First-principles data

## copper dialuminide in I4/mcm, substitutional Ta on the Cu site
r2SCAN results
remark: not checked against measurements
formation energy relative to the most stable Ta site in the extreme Cu-rich limit, where a native defect has zero formation energy: 2.21 eV
formation energy relative to the most stable Ta site in the extreme Al-rich limit, where a native defect has zero formation energy: 0.87 eV
formation energy relative to the most stable Ta site, at the midpoint of the chemical potential range: 1.54 eV

## nickel monoaluminide in Pm-3m, substitutional Ta on the Ni site
RPBE results
remark: not checked against measurements
formation energy relative to the most stable Ta site in the extreme Ni-rich limit, where a native defect has zero formation energy: 2.37 eV
formation energy relative to the most stable Ta site in the extreme Al-rich limit, where a native defect has zero formation energy: 0.56 eV
formation energy relative to the most stable Ta site, at the midpoint of the chemical potential range: 1.46 eV

## MoSi2 in I4/mmm, Ta on Mo's site
PBEsol results
remark: not checked against measurements
formation energy relative to the most stable Ta site in the extreme Mo-rich limit, where a native defect has zero formation energy: 1.59 eV
formation energy relative to the most stable Ta site in the extreme Si-rich limit, where a native defect has zero formation energy: 0.00 eV
formation energy relative to the most stable Ta site, at the midpoint of the chemical potential range: 0.00 eV

## cobalt disilicide in Fm-3m, substitutional Ta on the Si site
r2SCAN results
remark: not checked against measurements
formation energy relative to the most stable Ta site in the extreme Co-rich limit, where a native defect has zero formation energy: 0.03 eV
formation energy relative to the most stable Ta site in the extreme Si-rich limit, where a native defect has zero formation energy: 0.50 eV
formation energy relative to the most stable Ta site, at the midpoint of the chemical potential range: 0.26 eV

## titanium disilicide in Fddd, substitutional Ta on the Ti site, cell axes in order of increasing length a, b, c
r2SCAN results
remark: not checked against measurements
formation energy relative to the most stable Ta site in the extreme Ti-rich limit, where a native defect has zero formation energy: 0.00 eV
formation energy relative to the most stable Ta site in the extreme Si-rich limit, where a native defect has zero formation energy: 0.00 eV
formation energy relative to the most stable Ta site, at the midpoint of the chemical potential range: 0.00 eV

## RuAl in Pm-3m, Ta on Al's site
RPBE results
remark: not checked against measurements
formation energy relative to the most stable Ta site in the extreme Ru-rich limit, where a native defect has zero formation energy: 0.00 eV
formation energy relative to the most stable Ta site in the extreme Al-rich limit, where a native defect has zero formation energy: 0.00 eV
formation energy relative to the most stable Ta site, at the midpoint of the chemical potential range: 0.00 eV